CaMnSe3 (I4/m) / vdW-DF-cx (remark: not the ground state) / N(E) within ~0.2 eV of E_F: 0.330 states/eV per atom / maximum site-projected spin moment: 3.139 μ_B
RbCu4Te3 (P4/mmm) / PBEsol / N(E) within ~0.2 eV of E_F: 0.307 states/eV per atom
Hf5CN4 (R-3m), uniaxial [1-100] strain of -1.5% / PBE / N(E) within ~0.2 eV of E_F: 0.300 states/eV per atom / strain energy per atom: 3.197 meV/atom / uniaxial stress (tension positive): -5.750 GPa
K2AgF4 (Cmmm) / PBEsol (remark: doubtful: it relaxed to a cell whose proportions differ from the given one's by over 8%) / N(E) within ~0.2 eV of E_F: 0.894 states/eV per atom
Mn3AlC (Pm-3m), -2.4% uniaxial strain along [110] / revPBE / N(E) within ~0.2 eV of E_F: 0.734 states/eV per atom / degree of spin polarisation around E_F: -41.70 % / maximum site-projected spin moment: 1.333 μ_B; vs observed: unstrained Mn3AlC (perovskite type, Pm-3m): ordered moment 1.25 μB (for Mn)
Sn5Ge3Si2 (Cm) / PBE (remark: doubtful) / N(E) within ~0.2 eV of E_F: 0.063 states/eV per atom
Ag6InSn (Pmm2), +1.5% biaxial strain in the (100) plane, other dimensions held / PBEsol / N(E) within ~0.2 eV of E_F: 0.312 states/eV per atom
FeCo7 (Fmmm), -3% (010) biaxial strain / PBE / N(E) within ~0.2 eV of E_F: 1.098 states/eV per atom / degree of spin polarisation around E_F: -70.83 % / maximum site-projected spin moment: 2.628 μ_B / strain energy per atom: 17.76 meV/atom / mean in-plane stress (negative in compression): -8.828 GPa
Ta3Nb3Sn2 (Pmm2), +1% uniaxial strain along [100] / PBEsol / N(E) within ~0.2 eV of E_F: 1.200 states/eV per atom / strain energy per atom: 1.388 meV/atom / uniaxial stress (tension positive): 2.092 GPa
ZrTa2WC4 (Cmmm) / WC / N(E) within ~0.2 eV of E_F: 0.297 states/eV per atom
Ag3AuCu2Sn2 (Amm2), under 5 GPa pressure / PBE+D3 / N(E) within ~0.2 eV of E_F: 0.260 states/eV per atom
TiHfCN (R3m), with the lattice vectors of TiTaCN / LDA / N(E) within ~0.2 eV of E_F: 0.292 states/eV per atom / average Fermi velocity: 6.807 10⁵ m/s